Simulation summary

With PBEsol, we obtain for ordered SnSe0.5Te0.25S0.25 [C2/m] an alloy formation enthalpy from the R-3m parent compounds Sn2SeTe and Sn2SeS of 14.32 meV/atom.